At the r²SCAN on HSE06 geometries level, a Te atom occupying an O lattice site in monoclinic HfO₂ [P2₁/c, no. 14] (charge -1, spin 1/2, on the O site with 3 Hf at a mean 2.08 Å, about C1 symmetry, nucleus: Te with 4 Hf at 2.58 to 2.91 Å and 4 O at 2.68 to 2.95 Å, part of the defect, 2.58 Å from the atom with the most spin) (remark: the isotropic part lacks core polarization; in a test radical the isotropic part was over 25% off the all-electron value) shows an isotropic hyperfine constant a_iso of tellurium-125 of 64.2 MHz and an anisotropic ¹²⁵Te hyperfine constant b (A∥ = a + 2b) of 4.31 MHz.

According to r²SCAN on HSE06 geometries, a Te atom occupying an O lattice site in monoclinic Ga₂O₃ (charge +1, spin 1/2, on the O site with 3 Ga at a mean 1.91 Å, about Cs symmetry, nucleus: Te with 4 Ga at 2.51 to 3.11 Å and 2 O at 2.74 Å, part of the defect and with the most spin) (remark: this charge is never the stable one; the isotropic part lacks core polarization; in a test radical the isotropic part was over 25% off the all-electron value) has an isotropic hyperfine constant a_iso of tellurium-125 of -319 MHz and an anisotropic ¹²⁵Te hyperfine constant b (A∥ = a + 2b) of -786 MHz.

At the hybrid DFT (HSE06) level, a pair made of a substitutional Te atom and a substitutional Au atom in Si (charge +1, spin 1, about C3v symmetry, nucleus: Te with 3 Si at 2.57 Å and 1 Au at 2.74 Å, part of the defect, 2.74 Å from the atom with the most spin) (remark: the ground state is unsure; the isotropic part lacks core polarization; in a test radical the isotropic part was over 25% off the all-electron value) shows an isotropic hyperfine constant a_iso of tellurium-125 of 74.0 MHz and an anisotropic ¹²⁵Te hyperfine constant b (A∥ = a + 2b) of 4.26 MHz.